Within DFT-r2SCAN, a neutral niobium vacancy (V_{Nb}) (site 2 of 4) in cubic RuNb15 in Pm-3m (cell size N_atoms = 32) is found to have a density of states N(E) averaged over approximately E_F ± 0.4 eV of 1.076 states/eV per atom.
Within DFT-PBEsol, a (010) slab of monoclinic Ga3InP2As2 in Cm (10.0 Å thick) is found to have a CBM depth below vacuum of 4.28 eV.
Within DFT-HSE06, orthorhombic Co2MgAs2 in Fmmm is found to have a density of states N(E) averaged over approximately E_F ± 0.4 eV of 0.291 states/eV per atom, a spin polarisation near the Fermi level of 8.09 % and a largest single-site spin moment (m_max) of 0.952 Bohr magnetons.
A (101) slab of tetragonal Zn4Sc5La in P4/mmm (13.1 Å thick) was studied in DFT-r2SCAN, where its density of states N(E) averaged over approximately E_F ± 0.2 eV equals 1.037 states/eV per atom.
A (11-20) slab of trigonal Cu2Pt in P-3m1 (8.0 Å thick) was studied in PET-OMat-S (machine-learned potential), where its surface formation energy equals 1.80 J m-2.
Within r2SCAN+rVV10, a neutral native tellurium interstitial (Te_{i}) in orthorhombic MnTe2 (manganese ditelluride) in Cmcm (cell size N_atoms = 24) is found to have a density of states N(E) averaged over approximately E_F ± 0.4 eV of 0.391 states/eV per atom, a spin polarisation near the Fermi level of 11.20 %, a total magnetic moment per cell of 0.783 Bohr magnetons and a largest single-site spin moment (m_max) of 3.863 Bohr magnetons.
Experimentally, undoped Cu2ZnGeSe4 (phase not stated) has a band gap of 1.6 eV (direct). An aluminum dopant on a zinc site (Al_{Zn}) in stannite-type copper zinc germanium selenide (1 in every 4 substituted) was studied in DFT-HSE06, where its computed widest DOS gap near the Fermi level E_F equals 0.447 eV and its computed ε(lowest unoccupied) − ε(highest occupied) equals 0.000 eV.
Within DFT-PBEsol, Zn substituting for In in PdAu2In in I-4m2 (1 in 8) is found to have a substitutional energy of 0.13 eV.
In2SbTe in P4/mmm was studied in MACE-MPA-0 (machine-learned potential), where its lowest optical phonon frequency at Γ (imaginary shown as negative) equals 20.79 cm⁻¹.
hexagonal AlAuNb in P-6m2 was studied in DFT (LDA), where its computed band gap equals 0.00 eV.
Within r2SCAN+D3(BJ), the (10-10) surface of Ru3PtGa4 in R-3m (3.7 Å film) is found to have a density of states N(E) averaged over approximately E_F ± 0.2 eV of 0.560 states/eV per atom.
Within DFT-r2SCAN, a (100) slab of tetragonal MnRbP in P4/nmm (13.4 Å thick) is found to have a mean NN distance of 2.642 Å, a slab thickness d between the centres of the outermost atoms of 12.55 Å and a min. internuclear distance of 2.195 Å.
SrIrRh2Ga4 in R-3m was studied in DFT-PBEsol, where its heat of formation equals -0.56 eV per atom.
Within DFT-HSE06, Hf2C in Fd-3m is found to have a computed band gap of 0.00 eV.
A (11-20) slab of rhombohedral Cd3BeS2Te2 in R3m (10.5 Å thick) was studied in DFT-PBEsol, where its CBM depth below vacuum equals 4.10 eV.
Within DFT-PBEsol, a neutral Ta vacancy in TaCo7 in Fm-3m (32-atom cell, Ta-rich) is found to have an E_f of 2.54 eV.